monoclinic Pt1 S8 Se2 Sn4 (Cm) by optB88-vdW -> formation energy per atom -0.45 eV/atom
MgLaSi2 (I41/amd) by HISS -> DOS within ~0.4 eV of EF 0.182 states/eV per atom
In1 N1, point defect Va(In)[0], 36-atom simulation cell, In-rich chemical potentials by PET-OMat-S (machine-learned potential) -> formation energy E_f 6.01 eV
hexagonal Mo2 S1 Te3 (P6̄m2), point defect Fe(Mo) (site 1 of 3), 1 of 12 replaced by DFT (r2SCAN) (remark: doubtful: the moment doesn't fit the electron count, so bands are partly filled on this k-mesh) -> total magnetic moment per cell 2.132 Bohr magnetons, maximum local spin moment 3.593 Bohr magnetons
tetragonal Al1 In2 Zr1 (I4/mmm), point defect Zr(In)[0], 36 atoms/cell by DFT (PBEsol) -> DOS within ~0.4 eV of EF 0.399 states/eV per atom
(100)-oriented tetragonal Ni2 Si2 Yb1 surface (I4/mmm), film thickness 5.8 Å by hybrid DFT (HSE06) -> E_vac − EF 3.94 eV
CuMoO₄-III, point defect Co(Mo), 1 of 4 replaced by DFT (PBEsol) (remark: not the ground state; doubtful: the moment doesn't fit the electron count, so bands are partly filled on this k-mesh) -> DOS within ~0.4 eV of EF 0.428 states/eV per atom, spin polarization near EF -14.15 %, total magnetic moment per cell 2.402 Bohr magnetons, maximum local spin moment 1.101 Bohr magnetons
triclinic Cd1 I4 S8 Sb6 (P1̄), point defect Va(Sb)[0] (site 2 of 3), 38-atom host supercell, chemical potentials taken from the elemental phases by DFT (r2SCAN) (remark: doubtful: it includes the strain energy of another functional's geometry) -> formation energy E_f 2.41 eV
hexagonal Cu1 Sn1 Zr1 (P6̄m2) by r2SCAN+SOC -> DOS within ~0.4 eV of EF 0.419 states/eV per atom
(112̄0)-oriented trigonal As1 Au1 La1 surface (P3m1), film thickness 6.6 Å by MS-PBEl -> DOS within ~0.2 eV of EF 0.445 states/eV per atom
rhombohedral C1 Ge2 Si1 (R3m), point defect Si(C)[0], 28 atoms/cell by DFT (r2SCAN) (remark: doubtful: a label or description may not fit the structure that was computed) -> average outward displacement of the defect's nearest neighbors 0.355 Å
(100)-oriented tetragonal Hg1 Te3 Zn2 surface (I4̄m2), film thickness 8.8 Å by hybrid DFT (HSE06) -> calculated energy band gap 1.97 eV